First-principles data

crystal	symmetry	system	method	result
Mg3ZnO4	Pmm2	-0.75% biaxial strain in the (010) plane	PBEsol	longest O bond length in the first coordination shell 2.128 Å; (010) out-of-plane strain 0.564 %
Na6SnWO8	P2	-1.2% biaxial strain in the (001) plane	PBEsol	longest O bond length in the first coordination shell 2.367 Å; (001) out-of-plane strain 0.426 %
KNbO3 (potassium metaniobate)	Amm2	-1.5% biaxial strain in the (100) plane	PBEsol	longest O bond length in the first coordination shell 1.999 Å; (100) out-of-plane strain 0.730 %
Sc2Cd3SnO8	Cm	+2% uniaxial strain along [001]	r2SCAN	longest O bond length in the first coordination shell 2.361 Å; mean lateral strain ε_lat -0.689 %
HfNbTi2O8	Pmmm	-	r2SCAN	longest O bond length in the first coordination shell 2.074 Å
TiSiO4 (titanium orthosilicate)	Cmmm	+3% uniaxial strain along [001]	PBEsol	longest O bond length in the first coordination shell 1.978 Å; mean lateral strain ε_lat -0.904 %
MoTeO6	Pmn21	-0.5% biaxial strain in the (010) plane	rev-vdW-DF2	longest O bond length in the first coordination shell 1.997 Å; (010) out-of-plane strain 0.613 %
TiO2-II	Pbcn	-1.5% biaxial strain in the (001) plane	PBEsol	longest O bond length in the first coordination shell 2.050 Å; (001) out-of-plane strain 1.340 %
Zn2ZrTiO6	C2/m	-1% biaxial strain in the (001) plane	PBE	longest O bond length in the first coordination shell 2.184 Å; (001) out-of-plane strain 0.822 %
GeSiN2O	Cm	-2.25% biaxial strain in the (001) plane	PBE	longest O bond length in the first coordination shell 1.769 Å; (001) out-of-plane strain 0.507 %
Ta2O5 (ditantalum pentoxide)	Cmmm	+2.25% biaxial strain in the (001) plane	PBE	longest O bond length in the first coordination shell 2.283 Å; (001) out-of-plane strain -0.243 %
ferroelectric orthorhombic hafnium(IV) oxide	-	+0.75% biaxial strain in the (001) plane	PBEsol	longest O bond length in the first coordination shell 2.239 Å; (001) out-of-plane strain -0.496 %